First-principles data

Task: estimate the r²SCAN result for TiK2TeO6 (R3, #146).
Answer: formation energy -2.12 eV/atom

Q: What does r²SCAN+rVV10 give for PtBa3O (P3m1, #156)?
A: The formation energy is -1.41 eV/atom.

Q: What does r²SCAN give for BaScF5 (C2/c)?
A: The formation energy is -4.24 eV/atom.

Q: What does r²SCAN+rVV10 give for IrSr3C (Cmcm, #63)?
A: The formation energy is -0.16 eV/atom.

Q: What does r²SCAN give for Sr3V2O8 (R-3m)?
A: The formation energy is -3.14 eV/atom.

Task: estimate the r²SCAN+rVV10 result for Na3MgSbS (P4/nmm).
Answer: formation energy -0.94 eV/atom

Task: estimate the r²SCAN+rVV10 result for ZrGeTe (I4/mmm).
Answer: formation energy -0.83 eV/atom

Task: estimate the r²SCAN+rVV10 result for GaOBr (Pmmn).
Answer: formation energy -1.54 eV/atom

Q: What does r²SCAN give for RaNiSi (P4/nmm)?
A: The formation energy is -0.41 eV/atom.

Q: What does GGA-PBEsol give for LuNaO2 (C2/m, #12)?
A: The formation energy is -2.85 eV/atom.

Q: What does r²SCAN give for Lu2Cu7 (C2/m)?
A: The formation energy is -0.22 eV/atom.

Task: estimate the r²SCAN result for Zn2OsH6 (Fm-3m, #225).
Answer: formation energy 0.04 eV/atom

Task: estimate the r²SCAN+U result for NiBiLaO6 (P312, #149).
Answer: formation energy -1.72 eV/atom

Task: estimate the r²SCAN result for Ni2CoV (Cmcm, #63).
Answer: formation energy -0.16 eV/atom

Task: estimate the r²SCAN result for BiAuRa (P-6m2, #187).
Answer: formation energy -0.84 eV/atom

Q: What does r²SCAN+rVV10 give for Ba2CaO6 (C2/m, #12)?
A: The formation energy is -2.13 eV/atom.

Q: What does r²SCAN+rVV10 give for rock-salt ThP?
A: The formation energy is -1.74 eV/atom.
In experiments on ThP (Fm-3m), the formation enthalpy is -83.2 kcal/mol (single crystal, 298 K).

Q: What does r²SCAN give for Ni6SnGe3Si2 (Pmn21)?
A: The formation energy is -0.29 eV/atom.

Q: What does r²SCAN give for CuPdFe2Sb2 (P4mm, #99)?
A: The formation energy is -0.05 eV/atom.

Q: What does r²SCAN give for Os3ReB4 (P-6m2, #187)?
A: The formation energy is -0.28 eV/atom.

Task: estimate the r²SCAN result for MgZrAs2H (P1) (no spin).
Answer: formation energy -0.62 eV/atom

Q: What does GGA-PBE give for Zn2Ir3La (P6/mmm, #191)?
A: The formation energy is -0.44 eV/atom.

Q: What does r²SCAN give for IrPrGe (P4/nmm, #129)?
A: The formation energy is -0.86 eV/atom.

Task: estimate the GGA-PBE result for La3Si (I4/mmm).
Answer: formation energy -0.24 eV/atom